Simulation summary

[rev-vdW-DF2//r2SCAN+rVV10] initially clean Ir(111) after adsorption of 11.8 N atoms per nm², reaction 1/2 N2(g) → N(surface), 0.76 nm² surface cell (remark: r2SCAN+rVV10 missed its lab check): mean reaction energy (from zero up to this coverage) = 0.53 eV, mean reaction energy (from 7.9 per nm² up to this coverage) = 1.23 eV
[r2SCAN on HSE06 geometries] zincblende SiGe, substitutional phosphorus on the germanium site adjacent to a silicon vacancy defect, an ordered alloy, charge -2, spin 1/2, about Cs symmetry, nucleus: Ge with 3 Si at 2.42 to 2.47 Å, with the most spin, mean of 2 alike: net spin on the atom (in its Voronoi cell) = 0.194 electrons
[PBE0-D3(BJ)//ωB97X-D3(BJ)] gas-phase ion-pair formation e⁻ + GaMe2(CF3) → GaMe(CF3)⁺ + CH3⁻ + e⁻ (remark: not checked against measurements): thermochemical threshold energy at 0 K = 10.20 eV
[r2SCAN on HSE06 geometries] wurtzite zinc(II) oxide, substitutional lithium on the zinc site adjacent to a zinc vacancy defect, defect charge -2, electron spin 1/2, point symmetry ~C1: net spin on all the Li atoms = 0.00 electrons, net spin on all the O atoms = 0.97 electrons, net spin on all the Zn atoms = 0.04 electrons